Simulation summary

a-Ga-Zn-O (Ga:Zn = 5:1) containing an F_i defect, q = -1, fluoride, d(F–Ga) = 1.96 Å, 2.03 Å
functional: r2SCAN meta-GGA
remark: a learned potential made the glass
highest harmonic wavenumber of the defect's atoms, with the host held: 387 cm-1
Bader charge of that F: -0.80 e

bare Si(100), with buckled dimers (p(2×2)), one impact of a neutral 50 eV Ar atom, incident at 30° from the normal, on a line that passes 0.69 Å from Si at the top and 1.27 Å from Si 1.4 Å below the top, slab at 0 K
functional: r2SCAN molecular dynamics
remark: one trajectory, not a mean
greatest depth of the Ar (below the host's highest atom, negative above it): 3.26 Å
closest approach of the projectile to any Si atom: 1.41 Å
greatest recoil energy of any of the slab's Si atoms: 23.82 eV

gaseous Al(OH2), name: aquaaluminium
functional: B2GP-PLYP-D3(BJ)//ωB97X-D3(BJ)
remark: not checked against measurements; a structure keeps a stray imaginary mode; the neutral has a lower form; this method's vertical and adiabatic electronic energies are in an impossible order, so at least one is poor
adiabatic electron affinity (the anion is rearranged): 2.76 eV

antipolar orthorhombic (Pbca) HfO2 with La on 6.25% of the cation sites and compensating vacancies on 1.56% of the O sites, clamped to the polar phase's (111) plane at -3% biaxial strain, in its own lowest orientation, one quasi-random Hf30La2O63 cell
functional: r2SCAN+rVV10
effective coordination number of La: 6.4
mean bond length of La: 2.352 Å
effective coordination number of Hf: 6.7
mean bond length of Hf: 2.110 Å
effective coordination number of O: 3.3
mean bond length of O: 2.114 Å

SiHBr3 adsorbate on the Si-terminated (021) surface of ZrSi2 (axis setting c < a < b)
functional: rev-vdW-DF2
shortest bond from adsorbate H to surface Zr: 2.26 Å
Br-Si bond length within the adsorbate: 2.21 Å
Si-H bond length within the adsorbate: 1.50 Å

amorphous SiO2 with 4.1 OH groups per square nanometer, reaction O-H* + O-NbF4* → (O)2NbF3* + HF (later ligand exchange; following O-H* + NbF5 → O-NbF4* + HF; the grafted Nb is bonded to one O and one OH of the surface), slab model with a 1.45 nm² lateral cell
functional: r2SCAN+rVV10
remark: one patch of a glass that a learned potential made
zero-point correction to the reaction energy (to the separated products): -0.11 eV

complex of one oxygen vacancy and 2 hydrogen atoms near the a-SiO2/a-InGaZnO4 interface, 6.3 Å from interface 2 on the amorphous InGaZnO4 side
functional: r2SCAN meta-GGA
remark: one site in one model; an unsure charge correction; a lower structure may be missing; the passivant doesn't stay bonded at the defect; includes a wider rearrangement of the stack; its depth differs with its charge; not checked against measurements
passivation reaction energy (negative if exothermic) exchanging atoms with H2 molecules (Fermi level at mid-gap of amorphous InGaZnO4): -2.80 eV

polar orthorhombic (Pca21) HfO2 with Ti on 12.5% of the cation sites, clamped to the polar phase's (111) plane at -2% biaxial strain, in its own lowest orientation, one quasi-random Hf28Ti4O64 cell
functional: DFT-LDA
remark: not checked against measurements
calculated band gap (counting any defect levels): 3.02 eV

hexagonal La2O3, V_O-Al_La, charge -1, spin 1/2, on the O site with 4 La at a mean 2.39 Å, about Cs symmetry, nucleus: La with 7 O at 2.33 to 2.73 Å, 3.85 Å from the atom with the most spin, mean of 2 alike
functional: HSE06 hybrid DFT
remark: hardly checked against measurements for such a metal; the orbital term is left out, and may be large; the isotropic part lacks core polarization
isotropic ¹³⁹La hyperfine coupling a: 15.9 MHz
axial ¹³⁹La hyperfine coupling b (A∥ = a + 2b): -0.37 MHz

β-Ga2O3 (C2/m), V_O-S_O, lowest-energy structure taken separately for each charge
functional: HSE06 hybrid DFT
remark: not checked against measurements
lowest principal value of the elastic dipole (positive if it expands the crystal) (charge 0): 1.3 eV
middle principal value of the elastic dipole (positive if it expands the crystal) (charge 0): 7.7 eV
highest principal value of the elastic dipole (positive if it expands the crystal) (charge 0): 14.7 eV

a Si vacancy near the interface of Si2N2O on Si(001), 9.0 Å into the Si from interface 2, at a site bonded to 4 Si
functional: HSE06 hybrid DFT
remark: one site in one model; the defect moves or rebonds away from this site; a broken-symmetry spin state; this method missed its lab check; includes rebonding
vertical level above valence band of Si (charge 0 to -1): 0.99 eV
relaxation energy after the vertical transition (charge 0 to -1): 0.36 eV
vertical level above valence band of Si (charge -1 to 0): 0.41 eV
relaxation energy after the vertical transition (charge -1 to 0): 0.22 eV
mass-weighted displacement ΔQ between the charge states (0/-1): 7.8 amu^½ Å

gas-phase protolysis Ti(N(CH3)2)4 + (CH3)2NNH2 → Ti(CH3N(CH3)NH)(N(CH3)2)3 + HN(CH3)2
functional: ωB97M-V//ωB97X-D3(BJ)
Eckart tunneling factor at the highest transition state (100 °C): 2.6
Eckart tunneling factor at the highest transition state (200 °C): 1.8
Eckart tunneling factor at the highest transition state (300 °C): 1.5
Eckart tunneling factor at the highest transition state (400 °C): 1.3

single C atom on a pristine freestanding h-BN monolayer
functional: RPBE-D3(0) on r2SCAN+rVV10 geometries
remark: barely checked against measurements; a lower state that displaces an atom of the sheet isn't counted
binding energy (at its deepest site, against the free atom, positive if bound): 1.03 eV

CdTe, Os_Cd center, overall spin moment 0 μB when the defect charge is +2, 1 μB when it is +1
functional: r2SCAN + one-dimensional multiphonon theory with HSE06 coupling
remark: from an extrapolated curve; other routes probably dominate; such values missed their lab check badly, and real capture can be far faster
direct multiphonon capture cross-section at 300 K (electron capture at charge +2): 3.4e-22 cm²

hydroxylated (0001) surface of α-Al2O3 with a bridging OH density of 15.3 nm⁻², Al atom (in C2H5Al; bonded to 2 C, and to 2 O of the surface) of the adsorbed product of the step O-AlMe2* + O → O-AlMe(CH2)* + OH (earlier: AlMe3 monomer binds at O-H and loses Me as CH4), coverage 0.73 × 10¹⁴ cm⁻²
functional: HSE06 ΔSCF on r2SCAN+rVV10 geometries
remark: its lab check passed, but had no case like this; its calibration, in a metal, may not carry over; the product may have lower forms
core-level Al 2p3/2 binding energy (from the vacuum level of the adsorbate-free surface, calibrated to one measured line): 77.20 eV

gaseous SbH2(OtBu), name: (tert-butoxo)dihydridoantimony
functional: binary-encounter-Bethe (BEB) theory on Hartree-Fock orbitals with an ωB97M-V threshold
remark: not checked against measurements
electron-impact ionization rate coefficient (Maxwellian electrons, kT = 2 eV): 3.9e-16 m³/s
electron-impact ionization rate coefficient (Maxwellian electrons, kT = 3 eV): 3.2e-15 m³/s
electron-impact ionization rate coefficient (Maxwellian electrons, kT = 5 eV): 2.1e-14 m³/s
electron-impact ionization rate coefficient (Maxwellian electrons, kT = 10 eV): 1.1e-13 m³/s

Si3H8 adsorbed on Si-terminated MnP-type RhSi(011) (axes b < a < c) precovered with 4.4 CH2CHCH2 per nm², slab area 1.58 × 10⁻¹⁴ cm² per cell
functional: RPBE//rev-vdW-DF2
remark: the same calculation in rev-vdW-DF2 missed its lab check on clean surfaces; an adsorbed state may be short-lived; it may split as it lands; it binds differently on the clean surface
change in adsorption energy from the clean surface (positive if weaker): 0.32 eV

h-BN, V_N center, overall spin moment 0 μB when the defect charge is +1, 1 μB when it is 0
functional: r2SCAN meta-GGA
remark: such barriers missed their lab check, and real ones can be far lower
classical capture barrier from the configuration-coordinate curves (hole capture at charge 0): 1.18 eV
Marcus capture barrier (hole capture at charge 0): 1.43 eV

amorphous HfO2 on amorphous InGa3Zn2O8, Zn atom (bonded to 4 O at 1.94 to 2.09 Å; 4.7 Å from the defect's centre; 0.5 Å into the amorphous InGa3Zn2O8 from the interface) at an O vacancy with added H (charge +3; 4.2 Å into the amorphous InGa3Zn2O8 from the interface) in a stack
functional: r2SCAN ΔSCF on HSE06 geometries
remark: atoms' shifts narrowly missed their lab check; one small model of the interface; includes a wider rearrangement of the stack; atoms move off their sites; the passivant doesn't stay bonded at the defect
core-level Zn 2p binding-energy shift (relative to the mean line inside the amorphous InGa3Zn2O8 without the defect): 0.35 eV

Cl/Ru(10-10) with 6.5 Cl atoms nm⁻² adsorbed on the originally clean surface, removal of one surface atom as RuCl4(g), periodic surface cell, 0.92 nm² in area
functional: r2SCAN+rVV10
remark: not checked against measurements; an upper bound; its electronic state is in doubt; r2SCAN+rVV10's magnetism here may be an artefact
removal energy (at the easiest site found, with any ligands taken from the surface): 9.63 eV

the gas-phase dissociative ionization e⁻ + GaMe3(py) → GaMe2(py) + CH3⁺ + 2 e⁻, py: pyridine
functional: PBE0-D3(BJ)//ωB97X-D3(BJ)
remark: not checked against measurements
thermochemical threshold energy at 0 K: 12.87 eV

monoclinic HfO2 (P2_1/c), V_O-Mg_Hf, O site surrounded by 3 Hf atoms averaging 2.08 Å away, m_tot(q = -1) = 1 μB, m_tot(q = -2) = 0 μB, q = -2 not in its ground-state configuration
functional: r2SCAN meta-GGA
remark: the host also self-traps holes; such values missed their lab check
emission width at 0 K (hole capture at charge -2): 0.49 eV

gaseous TeCl(NH2), name: amidochlorotellurium
functional: binary-encounter-Bethe (BEB) theory on G0W0 levels//ωB97X-D3(BJ)
remark: not checked against measurements
total electron-impact ionization cross section at 10 eV: 0.454 Å²
total electron-impact ionization cross section at 12 eV: 1.20 Å²
total electron-impact ionization cross section at 15 eV: 3.04 Å²
total electron-impact ionization cross section at 20 eV: 5.77 Å²
total electron-impact ionization cross section at 30 eV: 9.22 Å²
total electron-impact ionization cross section at 50 eV: 11.5 Å²

heavily arsenic-doped ZnSe (F-43m, 1.4×10²¹ dopant atoms/cm³ on 6.25% of the selenium sites), regularly spaced neutral dopants, constrained to the pristine r2SCAN cell, no SO coupling
functional: LAK on r2SCAN geometries
remark: not checked against measurements
mean energy of the As p level in the valence band (above the valence band edge): -0.52 eV
bottom of the As p level in the valence band (above the valence band edge): -0.60 eV
top of the As p level in the valence band (above the valence band edge): -0.44 eV
filling of the As p level in the valence band: 100 %
share on As of the As p level in the valence band: 29 %

interstitial B at the coincidence interface of Si-terminated CoSi2(111) with N-terminated wurtzite AlN(000-1), most stable site, solute coverage 1 atom per 1.10 nm², 9:13 coincidence cell, 13.9° rotation, AlN strained 0.7% and 0.7%
functional: r2SCAN meta-GGA
remark: an idealized interface, with no sites tried inside the AlN
shortest B-N distance from the solute: 1.60 Å
shortest B-Co distance from the solute: 2.03 Å
shortest B-Si distance from the solute: 2.05 Å
Bader charge of the B solute: -0.21 e
Voronoi volume of the B solute: 9.6 Å³

amorphous InGaZnO4 slab bearing 6.9 OH per square nanometer of surface, band of the rock of CH3 bonded to Si (the highest in wavenumber of 3 such; 2 modes per cell) at the reacting site before the step O-H* + O-SiMe2(NMe2)* → (O)2SiMe2* + HNMe2 (earlier: SiMe2(NMe2)2 binds at O-H and loses NMe2 as HNMe2), computational cell 1.2 nm² in area
functional: r2SCAN+rVV10
remark: not checked against measurements; one small patch, and a learned potential made the glass
infrared intensity (per cell, field normal to the surface): 1.2 km/mol

Ga at the Cu(111)/3C-SiC(111) coincidence interface with Si-terminated SiC, most stable site, solute coverage 1 atom per 0.72 nm², 13:9 coincidence cell, 13.9° rotation, SiC strained -1.4% and -1.4%
functional: r2SCAN meta-GGA
remark: an idealized interface, with no sites tried inside the SiC
shortest Ga-Si distance from the solute: 2.42 Å
shortest Ga-Cu distance from the solute: 2.50 Å
Bader charge of the Ga solute: 0.07 e
Voronoi volume of the Ga solute: 12.6 Å³

β-N4Si3, H_i-Ti_Si, total magnetization (μB): 1 for q = 0, 0 for q = -1, metastable minimum for q = 0
functional: r2SCAN + one-dimensional multiphonon theory with HSE06 coupling
remark: a lower electronic state was found; one vibration describes it poorly; near or past the s-wave limit, so it only shows fast capture; such values missed their lab check badly, and real capture can be far faster
direct multiphonon capture cross-section at 300 K (electron capture at charge 0): 4.4e-14 cm²

4H-CSi, B_C-As_Si, on the quasi-cubic site of C and the quasi-cubic site of Si, net spin 1 μB at charge +1 and 0 μB at charge 0
functional: r2SCAN meta-GGA
remark: one charge would lose its carrier to a band; such barriers missed their lab check, and real ones can be far lower
classical capture barrier from the configuration-coordinate curves (hole capture at charge 0): 0.11 eV
Marcus capture barrier (hole capture at charge 0): 0.10 eV

AsGa, S_As-O_As, charge +1, spin 1/2, about Cs symmetry, nucleus: As with 4 Ga at 2.45 to 2.47 Å, 10.12 Å from the atom with the most spin
functional: PBEsol on HSE06 geometries
remark: this charge is never the stable one
net spin on the atom (in its Voronoi cell): 0.006 electrons

SiH2CH3* on Si-terminated PtSi(011) (b < a < c) at a preadsorbed F coverage of 7.6 nm⁻², slab area 1.58 × 10⁻¹⁴ cm² per cell
functional: rev-vdW-DF2
remark: the surface itself rearranges; the layer rearranges into a lower form than its reference; may include a further rebuilding of the surface
net Bader charge on the adsorbate: 0.48 e
work function change on adsorption: -0.25 eV
highest harmonic wavenumber of the adsorbate: 3064 cm-1

Cu solute at the fcc Al Σ3 (111)[1-10] STGB (coherent twin), solute in place of Al, solute density per area 2.89 nm⁻²
functional: r2SCAN meta-GGA
remark: the solute's site lies off the boundary plane
shortest Cu-Al distance: 2.76 Å
expansion normal to the boundary, relative to the clean one: -0.03 Å